Calculated properties

Calculations on AlCuNiTi (P-6m2, No. 187) with EAM (force field) (remark: without LO-TO splitting) yield a highest zone-center phonon of 296 cm⁻¹. Calculations on ZnMg3Cd2O6 (P1, No. 1) with MACE-MPA-0 (machine-learned potential) (remark: without LO-TO splitting) yield a highest zone-center phonon of 504 cm⁻¹.